{"formula": "Y3PtLi2", "sg": "P-3m1", "xc": "SevenNet-0 (machine-learned potential)", "remark": "without LO-TO splitting", "top zone-centre optical mode [1/cm]": 259}
{"formula": "V2RhAuNi8", "sg": "No. 115", "xc": "MACE-MPA-0 (machine-learned potential)", "heat of formation [eV atom⁻¹]": -0.1}
{"formula": "YNi2", "sg": "No. 227", "xc": "SevenNet-l3i5 (machine-learned potential)", "lowest optical-branch frequency at the BZ center (negative for an imaginary mode) [1/cm]": 113.1}
{"formula": "Y3Te2S2", "sg": "No. 12", "xc": "DFT-LDA", "mean density of states in a window of roughly ±0.2 eV centred on EF [states/eV per atom]": 0.391}
{"formula": "Ti8Co4SnSb3", "sg": "Cm", "xc": "PET-OMat-S (machine-learned potential)", "G_VRH [GPa]": 51.08, "Hill-averaged Young's modulus [GPa]": 133.3, "Voigt-Reuss-Hill Poisson ratio ν_VRH": 0.305, "isotropic aggregate VP [km s⁻¹]": 5.228, "shear sound speed (polycrystalline) [km s⁻¹]": 2.768, "Debye characteristic temperature from elastic data [K]": 357.1}
{"formula": "PtPd2Ni6", "sg": "C2/m", "xc": "MACE-MPA-0 (machine-learned potential)", "G_VRH [GPa]": 77.72, "Hill-averaged Young's modulus [GPa]": 206.0, "Voigt-Reuss-Hill Poisson ratio ν_VRH": 0.325, "isotropic aggregate VP [km s⁻¹]": 5.184, "shear sound speed (polycrystalline) [km s⁻¹]": 2.638, "Debye characteristic temperature from elastic data [K]": 378.7}
{"formula": "Co2FeNi6", "sg": "No. 12", "xc": "HSE06 hybrid DFT", "theoretical band gap [eV]": 0.0}
{"formula": "CdCoC4N4Se4", "sg": "I-4", "xc": "MACE-MPA-0 (machine-learned potential)", "remark": "doubtful: it relaxed to a cell whose proportions differ from the given one's by over 8%", "lowest optical-branch frequency at the BZ center (negative for an imaginary mode) [1/cm]": 25.06}